scalar-relativistic r2SCAN run on an isolated pair of neutral B and I atoms, lowest electronic state found finished: energy difference ΔE between the second-lowest and lowest electronic configurations found at a separation of 1.6 Å = 0.96 eV
DFT (LDA) run on Ge-doped polar orthorhombic (Pca2_1) Hf0.5Zr0.5O2 with Ge on 3.12% of the cation sites and uncompensated vacancies on 3.12% of the O sites, σ = 0, Zr16Hf15GeO62 SQS (one configuration), monodomain, direction 1 = longest axis, direction 3 = +P defined from the fluorite structure (remark: not checked against measurements) finished: e33 = -1.71 C/m2, e31 = -1.24 C/m2, e32 = -1.75 C/m2, e15 = -0.16 C/m2, e24 = 0.73 C/m2
hybrid DFT (HSE06) run on argutite (germania), gallium substituting for germanium (GaGe) (remark: not checked against measurements) finished: ZPL of the conduction-band-to-defect transition (initial charge state 0) = 3.57 eV, Franck-Condon shift dFC for capture of an electron by a center of charge 0 = 1.29 eV, mean energy of the phonons coupled to electron capture by a center of charge 0 = 60 meV, lower limit of the Huang-Rhys parameter for electron capture at q = 0 = 21.4, classical CC-diagram barrier to nonradiative electron trapping by a defect of charge 0 = 1.00 eV, emission peak energy for radiative electron capture in charge state 0 = 2.28 eV
DFT (r2SCAN) run on oxygen vacancy in a Ti3AlC(001)/m-HfO2(001)/Ti3AlC(001) electrode stack, within the monoclinic HfO2 layer, d = 4.9 Å from the electrode's outermost plane, interface 2, 3 Hf neighbours, 7.5×10¹³ cm^-2 (remark: one site in one model) finished: charge state of the defect when the electrode sets the Fermi level = 0.00 e, number of electrons donated to the metal gate by the defect, Bader partitioning = 0.02, shortest distance across the vacancy, Hf-Hf = 3.33 Å